Calculated properties

GeH on HfS2
functional: r2SCAN+rVV10
remark: unreliable, as it has next to no gap
binding energy: 8.93 meV/Å²
spacing: 2.576 Å
interface dipole: -0.091 eV

orthorhombic CaTiO3(100)/rhombohedral BiAlO3(11-20) heterostructure
functional: r2SCAN+rVV10 with HSE06 band edges
valence offset (film less substrate): -0.53 eV

Pm-3m LaCd(100) on I4/mmm Pr2O2Te(102)
functional: r2SCAN+rVV10 with HSE06 band edges
remark: this method failed a lab check: a barrier's change between two metals on one substrate; 4f levels left out
electron barrier: 0.20 eV
hole barrier: 2.05 eV

Pb(001) on HfSiO4(100) (zircon structure)
functional: r2SCAN+rVV10
spacing: 2.53 Å

film of antiperovskite Ti3AlC(100) on orthorhombic BaCu2Se2(100)
functional: r2SCAN+rVV10
remark: this method failed a lab check: work of separation
work of separation: 2.51 J/m²

Al(001)/MoSi2(101) stack
functional: r2SCAN+rVV10
work of separation: 2.53 J/m²
work of adhesion (at most twice the metal's surface energy): 2.39 J/m²
contact angle: 0 degrees
spacing: 1.67 Å

crystalline Ta3Zr/a-ZrO2, interfacial oxygen 4.5 nm⁻²
functional: r2SCAN
remark: a learned potential made the glass
work function of the parted electrode: 4.451 eV
unrelaxed work of separation: 3.341 J/m²

film of cubic TbHg(110) on δ-Ni2Si(100)
functional: r2SCAN+rVV10
work of separation: 3.37 J/m²
shortest distance across: 2.50 Å
contact potential: -0.86 eV

largely disordered Sr/a-HfO2, interfacial oxygen 7 nm⁻²
functional: r2SCAN
remark: a learned potential made the glass; this method failed its lab check
effective work function: 3.319 eV

film of cubic Si(111) on cubic RbCl(100)
functional: r2SCAN+rVV10
shortest distance across: 2.22 Å

Os(10-10)/InSe monolayer contact
functional: r2SCAN+rVV10
remark: the sheet didn't stay whole
unrelaxed work of separation: 3.499 J/m²
spacing: 1.929 Å
work function of the contact: 5.124 eV
change of vacuum level on adding the sheet: -0.066 eV

I-42d CuGaSe2(110) on F-43m TiPtSn(110)
functional: r2SCAN+rVV10
work of separation: 1.63 J/m²
shortest distance across: 2.52 Å
interface dipole: 0.41 eV

film of tetragonal NbAs(001) on α-AlAsO4(01-12)
functional: r2SCAN+rVV10
shortest distance across: 2.12 Å
interface dipole: -1.07 eV

Ag3In/3C-SiC(001)
functional: r2SCAN
interface energy: 1.51 J/m²

ScPd2Ga/3C-SiC(001)
functional: r2SCAN
interface energy: 0.86 J/m²

Pt(001)/LiCl(001) stack
functional: r2SCAN+rVV10 with HSE06 band edges
electron barrier: 4.51 eV

AuSb2/BAs(110)
functional: r2SCAN with HSE06 band edges
remark: this method failed its lab check
electron barrier: 1.47 eV
hole barrier: 0.29 eV

Mo(110)/4H-SiC(0001) contact with H on an interstitial site at the interface, 1.22×10¹⁴ per cm²
functional: r2SCAN
remark: the contact is strongly strained; the reference site may not be converged; a lone dopant may differ; an idealized interface; this method failed its lab check on Si and Ge
segregation energy (from the interior of 4H-SiC): -2.97 eV
segregation energy (from the interior of Mo): -0.88 eV
partition energy (inside Mo less inside 4H-SiC): -2.10 eV

hexagonal WN(10-10)/cubic SnF3(100) stack
functional: r2SCAN+rVV10 with HSE06 band edges
remark: this method failed a lab check: a barrier's change between two metals on one substrate
electron barrier: 0.90 eV
hole barrier: 3.07 eV

ZrSi2(010)/Si(001) interface with interstitial Cl, 1.69×10¹⁴ per cm²
functional: HSE06
remark: another sort of site lies lower; a lone dopant may differ; an idealized interface; the same calculation in r2SCAN failed its lab check
electron barrier: 0.51 eV
hole barrier: 0.64 eV

Zr2Rh/6H-SiC(000-1)
functional: r2SCAN with HSE06 band edges
remark: this method failed its lab check
electron barrier: 1.50 eV
hole barrier: 1.41 eV

Zr5Ge3 on GaN(0001)
functional: r2SCAN
interface energy: 0.55 J/m²

tetragonal AgAlSe2(110)/tetragonal InGaP2(100) [zincblende (110)] heterostructure, lattice match 2
functional: r2SCAN+rVV10 with dielectric-dependent hybrid r2SCAN band edges
remark: this method missed its lab check
valence offset (film less substrate): -0.80 eV
conduction offset (film less substrate): 0.08 eV

antimony substituted for germanium or silicon at the interface of Ge grown on Si(001), 1.69×10¹⁴ per cm²
functional: r2SCAN
segregation energy (from the interior of Si): 0.04 eV
segregation energy (from the interior of Ge): -0.16 eV
partition energy (inside Ge less inside Si): 0.20 eV

largely disordered IrY/a-Al2O3, interfacial oxygen 2 nm⁻²
functional: r2SCAN
remark: a learned potential made the glass
work function of the parted electrode: 3.194 eV
unrelaxed work of separation: 3.537 J/m²

I-42d CuInS2(101) on I-42d ZnSiAs2(101), fit 2
functional: r2SCAN+rVV10 with dielectric-dependent hybrid r2SCAN band edges
remark: this method missed its lab check
valence offset (film less substrate): -0.36 eV
conduction offset (film less substrate): -0.97 eV

film of D03 LaMg3(110) on cubic CaF2(110)
functional: r2SCAN+rVV10
shortest distance across: 2.49 Å
interface dipole: 1.80 eV

CoAl(110)/ZrO2-terminated BaZrO3(001) stack
functional: r2SCAN+rVV10 with HSE06 band edges
electron barrier: 1.72 eV

R3m MoS2(0001) on F-43m AlAs(110)
functional: r2SCAN+rVV10
work of separation: 0.25 J/m²
shortest distance across: 3.44 Å
interface dipole: 0.14 eV

film of cubic YMg(110) on tetragonal NiSi3P4(102)
functional: r2SCAN+rVV10
remark: this method failed a lab check: work of separation
work of separation: 2.71 J/m²

cubic Si(110)/tetragonal AlGaAs2(100) [zincblende (110)] heterostructure, lattice match 2
functional: r2SCAN+rVV10
remark: not checked against measurements
valence offset (film less substrate): 0.10 eV
conduction offset (film less substrate): -0.52 eV

film of cubic ZrN(100) on tetragonal Zn3P2(001)
functional: r2SCAN+rVV10
shortest distance across: 2.30 Å
interface dipole: -0.77 eV